Simulation summary

- NiNa3H5 (#63), (111) face, Na termination above Na, from the bulk band edges: DFT (r2SCAN) conduction band minimum below the vacuum level 1.66 eV
- Ge4TeSe3 (#31), (100) face, Ge2Se2 termination above Ge2TeSe, from the bulk band edges: hybrid DFT (HSE06) conduction band minimum below the vacuum level 3.71 eV
- cubic double perovskite MoCaBa2O6, (111) face, half a plane of Ca termination above Ba, from the bulk band edges: DFT (r2SCAN) conduction band minimum below the vacuum level 0.82 eV
- spodumene (AlLiSi2O6), (11-1) face, Li termination above O, from the bulk band edges: hybrid DFT (HSE06) conduction band minimum below the vacuum level 1.39 eV
- MoO5P (#85), (001) face, O termination above Mo and 4 O, from the bulk band edges: r2SCAN+U+rVV10 conduction band minimum below the vacuum level 5.26 eV
- tin sesquisulfide (#11), (10-1) face, SnS termination above S, from the bulk band edges: hybrid DFT (HSE06) conduction band minimum below the vacuum level 4.66 eV; vs experiment: Sn2S3 (Pnma): electron affinity 3.56 eV (single crystal, 300 K, XPS and IPES)
- C15H16AgN3O3S (#2), (010) face, H (out of 3 H) termination above H, half a plane of C, C, 2 H, H, C, 2 H (out of 3 H) and C, from the bulk band edges: hybrid DFT (HSE06) conduction band minimum below the vacuum level 1.15 eV
- AlInAg2Te4 (#82), (110) face, Te termination above AgIn, from the bulk band edges: hybrid DFT (HSE06) conduction band minimum below the vacuum level 4.04 eV